Simulation summary

With r²SCAN, we obtain for Cr3C [Immm, no. 71] a computed band gap of 0.0 eV. With PBEsol+D3(BJ), we obtain for CsAlC2S3O3 [P1, no. 1] a computed band gap of 1.7 eV. Calculations on MnRu2Bi [Fm-3m] with HISS yield a computed band gap of 0.0 eV. With HSE06, we obtain for MnFeZn2 [Fm-3m, no. 225] a computed band gap of 0.0 eV. Calculations on Sr2GeO4 [I4/mmm, no. 139] (+2% biaxial strain parallel to (001), zero out-of-plane strain) with HSE06 yield a computed band gap of 4.3 eV. Calculations on Cs2GeCl5I [I4mm] (-0.75% biaxial strain in the (110) plane) with HSE06 yield a computed band gap of 2.2 eV. With LDA, we obtain for Sc3Tl2InSe6 [C2/m, no. 12] a computed band gap of 0.0 eV. With WC, we obtain for HfZrCuZn [P4mm] (on the lattice of HfZrPdZn) a computed band gap of 0.0 eV.